VNO2F6 (space group Cmmm); r²SCAN+rVV10; calculated smallest direct gap 3.662 eV
FeCo4Ga3 (space group P4/mmm); PET-OMat-S (machine-learned potential); shear modulus (Hill average) 69.76 GPa; Young's modulus (Hill average) 184.5 GPa; elastic constant C11 224.7 GPa; elastic constant C12 148.6 GPa; elastic constant C13 148.3 GPa; elastic constant C33 217.0 GPa
RuFeIr4 (space group Pmmm); DFT-PBEsol; volume 13.5 Å³/atom
AlB2-type TaB2, under uniaxial strain of -0.5% in the [0001] direction; TPSS; calculated band gap 0.00 eV; vs lab value: unstrained TaB2 (P6/mmm): band gap = 0 eV (metallic, no gap)